First-principles data

Calculations on Y₈RhAu₂ [C2/m] with DFT (r2SCAN) yield a site moments (Rh) of 0.06 μB.
With DFT (r2SCAN), we obtain for Yb3ScO6 [R-3] a site moments (Yb) of 0.93 μB.
Calculations on Sr8InSn2 [C2/m] with DFT (r2SCAN) yield a site moments (In) of -0.20 μB.
Calculations on CuV₄O₁₁ [Cm] with DFT (r2SCAN) yield a site moments (Cu) of 0.66 μB.
Calculations on Fe2Co2Ni5 [C2/m] with DFT (r2SCAN) yield a site moments (Fe) of 3.05 μB and a site moments (Co) of 1.94 μB.
With DFT (r2SCAN), we obtain for Cs₂AlF₆ [Fm3̄m] a site moments (F) of 0.16 μB.
With r2SCAN+U+rVV10, we obtain for MnC₄H₄O₄·4H₂O [P1̄] a site moments (Mn) of 4.26 μB.
Calculations on Mg₃Co₂O₇ [Cmc2₁] with r2SCAN+U yield a site moments (Co) of 1.01 μB.
Calculations on Ni₂RhGe [P4/mmm] with DFT (r2SCAN) yield a site moments (Ni) of 0.48 μB and a site moments (Rh) of 0.16 μB.
Calculations on MgFe₃Rh₄ [R3̄m] with DFT (r2SCAN) yield a site moments (Mg) of -0.05 μB.
With DFT (r2SCAN), we obtain for Eu3ThAl8 [R3m] a site moments (Th) of 0.10 μB.
With DFT (r2SCAN), we obtain for Na₃CeSc₂S₆ [C2/m] a site moments (Ce) of 0.98 μB.
With DFT (r2SCAN), we obtain for YFe₄Zn [F4̄3m] a site moments (Y) of -0.34 μB, a site moments (Fe) of 2.64 μB and a site moments (Zn) of -0.15 μB.
Calculations on K₂PuPd₃H₁₂ [R3̄m] with DFT (r2SCAN) yield a site moments (Pu) of 4.40 μB and a site moments (Pd) of 0.03 μB.
Calculations on ZnCoFe4O8 [R3m] with r2SCAN+U yield a site moments (Co) of -2.41 μB.
Calculations on Ti3FeNi2 [P4/mmm] with DFT (r2SCAN) yield a site moments (Fe) of -1.32 μB and a site moments (Ni) of 0.12 μB.
With r2SCAN+U, we obtain for Li4VF7 [F-43m] a site moments (V) of 1.56 μB.
With r2SCAN+U+rVV10, we obtain for NiSb₂F₈·6H₂O [P2₁/c] a site moments (Ni) of 1.74 μB.
Calculations on Tl₄CrPu₃S₈ [R3̄m] with r2SCAN+rVV10 yield a site moments (Cr) of 3.04 μB and a site moments (Pu) of 4.67 μB.
With r2SCAN+U, we obtain for PbNpF₆ [Fm3̄m] a site moments (Np) of 2.59 μB.
With r2SCAN+rVV10, we obtain for EuAl₂Se₂S₂ [Cccm] a site moments (Eu) of 6.91 μB.
Calculations on La₆CoIr [R3̄] with DFT (r2SCAN) yield a site moments (Co) of -0.14 μB.
With DFT (r2SCAN), we obtain for VCo₇ [Fm3̄m] a site moments (V) of -1.41 μB.
Calculations on RbMnUS₃ [Cmcm] with r2SCAN+rVV10 yield a site moments (Mn) of 3.84 μB and a site moments (U) of -2.22 μB.
With r2SCAN+U, we obtain for Mn₆TaO₁₂ [R3̄] a site moments (Ta) of 0.04 μB.
Calculations on Sc₂Co₂In [Cmmm] with DFT (r2SCAN) yield a site moments (Sc) of -0.20 μB and a site moments (Co) of 1.35 μB.
With DFT (r2SCAN), we obtain for Hf3Co2Ir [P4/mmm] a site moments (Co) of 1.54 μB and a site moments (Ir) of 0.20 μB.
Calculations on Rb₂UCl₆ (dirubidium uranium hexachloride) [C2/m] with r2SCAN+U yield a site moments (U) of 1.88 μB.
Calculations on Ba₂Zn₃Ga₂ [C2/m] with DFT (r2SCAN) yield a site moments (Ba) of 0.03 μB.
With r2SCAN+rVV10, we obtain for KTl₂UCl₈ [P2/m] a site moments (U) of 1.10 μB.
Calculations on NiMnVS₄ [Imma] with DFT (r2SCAN) yield a site moments (Ni) of -1.02 μB, a site moments (Mn) of 3.59 μB and a site moments (V) of 1.57 μB.
With DFT (r2SCAN), we obtain for Sc₂NbCo₉ [R3̄m] a site moments (Sc) of -0.37 μB and a site moments (Nb) of -0.57 μB.